{"compound": "TiSiC₂", "space_group": "P6₃mc", "method": "PBE", "CBM effective mass [m₀]": 0.38}
{"compound": "NbBiAlLiO₆", "space_group": "Pm", "method": "PBEsol", "computed band gap Eg [eV]": 2.81}
{"compound": "CdAs", "space_group": "Pbca", "system": "(001) plane strained biaxially by +1.6%", "method": "PET-OMAD-S (machine-learned potential)", "energy relative to the unstrained structure [meV/atom]": 3.285, "average in-plane normal stress (+ tensile, − compressive) [GPa]": 1.430}
{"compound": "wurtzite MgTe", "space_group": "P6₃mc", "system": "+2.4% (112̄0) biaxial strain, out-of-plane dimension fixed", "method": "PBE", "remark": "without LO-TO splitting", "highest optical phonon frequency at Γ [1/cm]": 241}
{"compound": "Al₅P₃As₂", "space_group": "R3m", "method": "GFN1-xTB (tight binding)", "Hill-averaged shear modulus GH [GPa]": 33.59, "aggregate Young's modulus Y (VRH) [GPa]": 86.63, "elastic stiffness constant C11 [GPa]": 121.5, "elastic stiffness constant C12 [GPa]": 45.97, "elastic stiffness constant C13 [GPa]": 37.90, "elastic stiffness constant C33 [GPa]": 130.7}
{"compound": "BiSb₅Te₆", "space_group": "P3m1", "system": "(0001) plane strained biaxially by +1.6%", "method": "PBE+D3(BJ)", "lattice constant a [Å]": 4.386, "unit-cell edge length c [Å]": 23.03, "ρ_calc [g/cm3]": 6.852, "nearest-neighbor distance averaged over all atoms [Å]": 3.048, "minimum distance from Te to its nearest neighbors [Å]": 3.026, "maximum distance from Te to its first-shell neighbors [Å]": 3.406}
{"compound": "Fe₂MoB₄", "space_group": "Immm", "method": "PBE", "remark": "doubtful: it includes the strain energy of another functional's geometry", "formation energy [eV/atom]": -0.39}
{"compound": "AlN", "space_group": "F-43m", "system": "+0.8% uniaxial strain along [111]", "experiment": "unstrained AlN (P63mc): density 3.2 g/cm³ (theoretical density); unstrained AlN (zincblende, F-43m): a = 4.38 Å (metastable polytype)", "method": "PBEsol", "lattice constant a [Å]": 4.386, "ρ_calc [g/cm3]": 3.228, "nearest-neighbor distance averaged over all atoms [Å]": 1.897, "minimum distance from N to its nearest neighbors [Å]": 1.897, "maximum distance from N to its first-shell neighbors [Å]": 1.904, "⟨ε⊥⟩ [%]": -0.121}
{"compound": "SnSi₃C₂Ge₂", "space_group": "Cm", "method": "PET-OMat-S (machine-learned potential)", "Debye temperature from elastic constants [K]": 497.1}
{"compound": "Ba₂SiN₂Cl₂", "space_group": "C2/m", "method": "r²SCAN+rVV10", "Debye temperature from elastic constants [K]": 209.3}
{"compound": "In4Sb3As", "space_group": "P-43m", "method": "LAK", "computed band gap Eg [eV]": 0.00}
{"compound": "V₂CuMnO₇", "space_group": "C2", "method": "HSE06", "highest spin moment of any atom [Bohr magnetons]": 3.304}